DFT results

At the rev-vdW-DF2 level, an ordered monolayer of the amine C12H27N (R-NH2 → RNH2*, R = dodecyl) on bare ZrN(100) (3.82 molecules per nm², 2 per cell) shows a N_gauche in the tails of 0 per cell, a mean molecule–substrate bond count of 1 per molecule and an average length of the bonds between the molecule's nitrogen and surface zirconium of 2.46 Å.
At the r²SCAN ΔSCF level, Al on C's site next to As on C's site in C (Fd-3m) (charge +2, atom: Al with 9 C at 1.79 to 2.18 Å and 1 As at 2.23 Å, part of the defect) (remark: such values missed their lab check, which had only other elements; one k-point can split like atoms by about 0.3 eV; less sure, as charge may have moved towards the hole) shows an Al 2p XPS chemical shift vs. Al on the C site (q = -1) of 6.16 eV and a final-state component of the Al 2p CLS (vs. Al_C with q = -1) of -0.10 eV.
According to HSE06-D3(BJ)//r²SCAN+rVV10, the reaction Ca* + 2 F* + 2 C2H6(g) → Ca vacancy + Ca(C2H5)2(g) + 2 HF(g) at a top Ca atom (originally bonded to 7 F) on CaF2(111) (1.52 nm² cell) (remark: r2SCAN+rVV10 missed its lab check on which materials etch) has an overall energy of reaction per atom etched of 12.09 eV.
At the r²SCAN on HSE06 geometries level, Sc on Si's site in Si2N2O (Cmc21) (charge 0, spin 1/2, about C1 symmetry, nucleus: Si with 1 O at 1.61 Å and 3 N at 1.71 to 1.75 Å, 1.75 Å from the atom with the most spin) (remark: the isotropic part lacks core polarization) shows an isotropic part of the ²⁹Si hyperfine tensor of 27.0 MHz and a ²⁹Si anisotropic HFCC A_aniso (A∥ = A_iso + 2A_aniso) of 0.11 MHz.
At the GGA-PBEsol level, B3-type Al₀.₆₇Sc₀.₃₃N with cation-site occupancies of 4.17% Zn and 4.17% Si (cell and ions relaxed to zero stress, single Al₂₈Sc₁₆Si₂Zn₂N₄₈ SQS cell) (remark: not checked against measurements) shows an a-axis length of 4.530 Å.
According to LAK on r²SCAN geometries, an O atom (bonded to 4 In; 3.10 Å from the defect) at interstitial H (charge -1; as H on metal; nearest metals In at 1.8 Å, In at 2.1 Å, In at 2.4 Å, Zn at 3.0 Å and Zn at 3.1 Å) in a-In-Zn-O (cation ratio In:Zn = 2:1) (remark: such values missed their lab check; a learned potential made the glass; usually not the lowest form at this charge) has a ¹⁷O quadrupolar coupling constant C_Q of 2.23 MHz.
At the ωB97M-V//ωB97X-D3(BJ) level, the oxidative addition reaction RhCl₃ + GeH₄ → RhH(GeH₃)Cl₃ in the gas phase shows an Eckart tunnelling factor κ at 100 °C for the highest TS of 1, an Eckart tunnelling factor κ at 200 °C for the highest TS of 1, an Eckart tunnelling factor κ at 300 °C for the highest TS of 1 and an Eckart tunnelling factor κ at 400 °C for the highest TS of 1.
According to optB88-vdW//rev-vdW-DF2, the dissociation of adsorbed Ni(C₂H₅)Cl into adsorbed NiCl and C₂H₅ on the Al-terminated NiAl(100) surface (remark: the same calculation in rev-vdW-DF2 missed its lab check) has an activation energy (E_a) relative to the adsorbed reactant state of 0.50 eV.
According to LAK on r²SCAN geometries, a Ga atom (with a share of the trapped electrons; neighbours O at 1.92, 1.94 and 1.95 Å; nearest metal Zn at 2.51 Å; 1.69 Å from the defect) at an O vacancy holding one H (charge -1; as H on metal; the missing O was bonded to 1 Ga and 2 Zn; nearest metals Zn at 1.6 Å, Ga at 1.7 Å, Zn at 2.1 Å, Zn at 3.2 Å and Ga at 3.3 Å) in non-crystalline In–Ga–Zn oxide with [In]:[Ga]:[Zn] = 1:1:2 (remark: such values missed their lab check; a learned potential made the glass; it may ionize in a larger cell; metals trap two of the electrons, and in HSE06 such forms are almost never as stable as charge +1) has a ⁷¹Ga quadrupole coupling constant (C_Q) of -28.0 MHz and an electric field gradient asymmetry parameter of 0.19.
According to r²SCAN+rVV10, a shorted FeCAP made of (001)-oriented Pca21 Hf₀.₅Zr₀.₅O₂ and Mo(110) electrodes (8 cation planes, ordered alloy film, bcc Mo strained in-plane to the film, monodomain with abrupt interfaces, P from cubic fluorite, top electrode's first atomic layer swapped entirely for Al, down-polarized (away from the top interface)) (remark: the same calculation in HSE06 missed its lab check; an electrode reconstructed) has an electron injection barrier at the electrode from which the polarization points away of 1.29 eV, an electron SBH at the interface on the head side of the polarization vector of 1.47 eV, a hole Schottky barrier height with polarization pointing away from the interface of 3.32 eV and a p-type SBH (polarization into the interface) of 3.13 eV.
According to r²SCAN on HSE06 geometries, Cd_Si in zinc blende Si₀.₅Ge₀.₅ (F4̄3m) (an ordered alloy, charge -1, spin 1/2, about Cs symmetry, nucleus: Ge with 3 Si at 2.37 to 2.38 Å and 1 Cd at 2.63 Å, with the most spin) (remark: sensitive to the k-mesh; the isotropic part lacks core polarization) has a ⁷³Ge Fermi contact hyperfine interaction of -29.4 MHz and a ⁷³Ge dipolar hyperfine constant T (A∥ = a_iso + 2T) of -15.0 MHz.
According to r²SCAN, an O atom (bonded to 1 In, 1 Ga and 1 Zn; 3.00 Å from the defect) at an O vacancy holding one H (charge -1; as H on metal; the missing O was bonded to 1 In, 1 Ga and 2 Zn; nearest metals Zn at 1.3 Å, Ga at 1.9 Å, Zn at 1.9 Å, In at 2.6 Å and Ga at 3.2 Å) in a-InGaZnO₄ model prepared by cooling at 3 K/ps (remark: not checked against measurements; a learned potential made the glass; it may ionize in a larger cell; metals trap two of the electrons, and in HSE06 such forms are almost never as stable as charge +1; without the cell's charged background, about 0.2 eV higher per unit of positive charge; with the core hole its sign may differ) has an initial-state O 1s binding energy relative to the average for oxygen in the defect-free film of -0.58 eV and an O 1s binding energy shift in the initial-state approximation, relative to the same atom without the defect of -0.06 eV.
According to r²SCAN+rVV10, the reaction Sn-O-H* + ZrCl4 → Sn-O-ZrCl3* + HCl (next cycle's ligand exchange; following O-H* + SnCl4 → O-SnCl3* + HCl and then O-SnCl3* + H2O → O-SnCl2(OH)* + HCl and then O-SnCl2(OH)* + H2O → O-SnCl(OH)2* + HCl and then O-SnCl(OH)2* + H2O → O-Sn(OH)3* + HCl; the grafted Sn is bonded to one O and one OH of the surface) on α-cristobalite SiO2(101) with 4.9 single silanols per nm² (1.63 nm² cell) (remark: the starting surface has a lower form) has a TS bond length of the new H-Cl bond of 1.31 Å, a TS bond length of the new Zr-O bond of 1.99 Å, a TS bond length of the scissile O-H bond of 1.83 Å and a TS bond length of the scissile Zr-Cl bond of 2.88 Å.
According to LDA, cerium-doped ZrO₂ in the polar Pca2_1 phase, Ce on 12.5% of cation sites (film constrained in plane to the (111) net of the polar phase, biaxially strained by +2%, own lowest-energy orientation, alloy modeled by one Zr₂₈Ce₄O₆₄ SQS) (remark: not checked against measurements) has an energy relative to the polar o-phase (Pca2_1) film of 0.0 meV per formula unit.
According to DD-PBE0 on HSE06 geometries, the (P_Si–P_Si) defect complex in HfSiO₄ (I4₁/amd) (charge -1, spin 1/2, about C1 symmetry, nucleus: O with 1 P at 1.74 Å and 2 Hf at 2.15 to 2.24 Å, 1.74 Å from the atom with the most spin) (remark: this charge is never the stable one) has a ¹⁷O isotropic hyperfine coupling constant of -76.4 MHz, an axial component of the ¹⁷O hyperfine tensor, (A∥ − A_iso)/2 of -10.2 MHz, an oxygen-17 quadrupole coupling constant (QCC) of -5.78 MHz and an atomic spin population (Voronoi partitioning) of 0.074 electrons.
At the r²SCAN+rVV10 level, the reaction CH3* → CH2* + H* (decomposition of an adsorbed fragment; the group's H moves to a surface Al atom that is two bonds from its site, and its C atom bonds to a surface As atom that is bonded to its site) at two bonded surface atoms (Al-CH3 and As-H) on AlAs(110), otherwise clean (simulation box cross-sectional area: 1.36 nm2) (remark: its k-points omit Γ, so the gap may be too wide) shows a calculated energy gap of the unreacted thin slab including surface states of 1.89 eV, a calculated band gap of the thin slab at the transition state (surface states included) of 0.74 eV and a calculated thin-slab band gap including surface states with the products adsorbed of 2.03 eV.